Computed values

At the DFT (r2SCAN) level, Al3MgZr5 in P63/mcm, #193 shows a principal EFG component V_zz at the Mg site of -0.47 ×10²¹ V/m², a magnesium electric field gradient (EFG) asymmetry parameter of 0.00, a Mg quadrupolar coupling constant C_Q (absolute value) of 2.27 MHz, a highest Mg NQR frequency of 0.682 MHz, a principal EFG component V_zz at the Al site of -1.29 ×10²¹ V/m² and an aluminum electric field gradient (EFG) asymmetry parameter of 0.43. At the r²SCAN+U+rVV10 level, C22H34CoN2O20Zn in P-1, #2 shows a principal EFG component V_zz at the N site of -3.00 ×10²¹ V/m², a nitrogen electric field gradient (EFG) asymmetry parameter of 0.90, a N quadrupolar coupling constant C_Q (absolute value) of 1.48 MHz, a highest N NQR frequency of 1.44 MHz, a principal EFG component V_zz at the Zn site of -1.38 ×10²¹ V/m² and a zinc electric field gradient (EFG) asymmetry parameter of 0.94. At the DFT (r2SCAN) level, AgAu2Cu in P4/mmm, #123 shows a principal EFG component V_zz at the Cu site of -0.75 ×10²¹ V/m², a copper electric field gradient (EFG) asymmetry parameter of 0.00, a Cu quadrupolar coupling constant C_Q (absolute value) of 3.98 MHz, a highest Cu NQR frequency of 1.99 MHz, a principal EFG component V_zz at the Ag site of -2.26 ×10²¹ V/m² and a silver electric field gradient (EFG) asymmetry parameter of 0.00. At the DFT (r2SCAN) level, CrAgAu6 in P4/mmm shows a principal EFG component V_zz at the Cr site of -0.20 ×10²¹ V/m², a chromium electric field gradient (EFG) asymmetry parameter of 0.00, a Cr quadrupolar coupling constant C_Q (absolute value) of 0.725 MHz, a highest Cr NQR frequency of 0.362 MHz, a principal EFG component V_zz at the Ag site of 0.29 ×10²¹ V/m² and a silver electric field gradient (EFG) asymmetry parameter of 0.00.